formula; symmetry; system; theory; remark; result
Sr3HfTi2O9; No. 123; -; DFT (r2SCAN); doubtful; hole effective mass m_h* harmonically averaged over directions 1.307 m_e
Cd2HgF6; No. 164; -; DFT (PBEsol); doubtful; hole effective mass m_h* harmonically averaged over directions 2.690 m_e
AsI3; No. 148; +1% axial strain in the [1-100] direction; LAK; -; hole effective mass m_h* harmonically averaged over directions 1.744 m_e
Ag2MgHgAs2S6; No. 1; +1.5% strain along the [100] axis, no transverse cell relaxation; DFT (PBEsol); doubtful; hole effective mass m_h* harmonically averaged over directions 0.950 m_e
SnGeTiSiO8; I-4m2; at 10 GPa; revTPSS; -; hole effective mass m_h* harmonically averaged over directions 5.999 m_e
h-BN; P63/mmc; +1.5% biaxial strain in the (0001) plane; non-SCC DFTB+LJ (tight binding); doubtful; hole effective mass m_h* harmonically averaged over directions 1.012 m_e
CaZnO2; No. 160; -; DFT (PBEsol); -; "hole effective mass m_h* harmonically averaged over directions 1.446 m_e; G_H 16.03 GPa; aggregate Young's modulus Y (VRH) 45.64 GPa; C11 139.5 GPa; C12 80.08 GPa"
Pb2ZrSnO6; No. 87; at 16 GPa; DFT (PBEsol); -; hole effective mass m_h* harmonically averaged over directions 0.750 m_e